Simulation summary

## tetragonal F6KTa in P42/mcm
HSE06 results
theoretical direct gap Eg,dir: 8.736 eV
elastic constant C11: 27.71 GPa
elastic constant C12: 14.84 GPa
elastic constant C13: 11.71 GPa
elastic constant C33: 24.23 GPa
elastic constant C44: 0.07 GPa

## orthorhombic Li2O3Sn in Cmc21
HSE06@PBE results
theoretical direct gap Eg,dir: 3.697 eV

## cubic Cs2F6LiN in Fm-3m, at 9 GPa
PBEsol results
theoretical direct gap Eg,dir: 2.839 eV

## cubic H6Rb2Si in Fm-3m, -2% biaxial strain in the (111) plane
HSE06 results
theoretical direct gap Eg,dir: 3.632 eV
harmonic average of the effective mass of holes over crystal directions: 1.396 m_0
energy relative to the unstrained structure: 1.548 meV per atom
⟨σ∥⟩ (tension positive): -0.751 GPa